DFT-r2SCAN gives La2Pt4GaP3 (P-4m2) a field gradient Vzz (La) of -4.21 ×10²¹ V/m², a field gradient's asymmetry (La) of 0.02, a quadrupole coupling size (La) of 21.0 MHz, a highest NQR line (La) of 4.49 MHz, a field gradient Vzz (Ga) of -6.92 ×10²¹ V/m² and a field gradient's asymmetry (Ga) of 0.00.
r2SCAN+U predicts that BaCsF12Fe3 (C2/c) has a largest spin moment within a sphere of 4.03 μB and a best other order less best altermagnet of -14 meV per magnetic atom.
r2SCAN shifted to the HSE06 gap gives Ag2Cs3F9Pd (P-3m1) a theoretical onset above band gap of 0.02 eV, an onset of direct absorption at 10 per μm of 0.97 eV, a direct absorption at 589 nm of 36 per μm and an efficiency of an ideal solar cell 0.5 μm thick by direct absorption of 19.2 %.
r2SCAN shifted to the HSE06 gap predicts that Ba2InSbO6 (Fm-3m) has a direct absorption at 589 nm of 0.00 per μm and an efficiency of an ideal solar cell 0.5 μm thick by direct absorption of 2.5 %.
DFT-r2SCAN predicts that CaIr2Y2 (P4/mbm) has an interband ε2 (3 eV) of 15 and an interband ε2 (5 eV) of 7.5.
DFT-r2SCAN predicts that AgCuLa2Mg4 (Amm2) has a volume of 24.4 Å³ per atom.
DFT-r2SCAN gives Cu2H2KO10S2 (C2/m) an electrons per atom (filled shells, S 3p) of 1.2, a band centre from the valence band top (filled shells, S 3p) of -6.70 eV, an electrons per atom (filled shells, O 2p) of 4.9 and a band centre from the valence band top (filled shells, O 2p) of -3.64 eV.
DFT-r2SCAN predicts that AgGa2SrZn (I-4m2) has an electrons per atom (filled shells, Ga 4p) of 2.9 and a band centre from the Fermi level (filled shells, Ga 4p) of -2.31 eV.
r2SCAN+rVV10 gives AgPaS4Tl2 (P2/m) a volume of 24.6 Å³ per atom.
DFT-r2SCAN predicts that La2AgBiS5 (Pnma) has a mean Bader basin volume (Ag) of 20.2 Å³, a mean Bader basin volume (La) of 21.0 Å³, a mean Bader basin volume (Bi) of 21.5 Å³ and a mean Bader basin volume (S) of 26.3 Å³.
DFT-r2SCAN predicts that La2RuSr (P-3m1) has an absorption of a small sphere in water (400 to 700 nm) of 19 μm²/μm³ and an absorption of a small sphere in water (700 to 1350 nm) of 6.5 μm²/μm³.
r2SCAN+rVV10 shifted to the HSE06 gap gives K2LiRhBr6 (P-3m1) a refractive index at 589 nm (across c) of 2.04 and a refractive index at 589 nm (along c) of 2.01.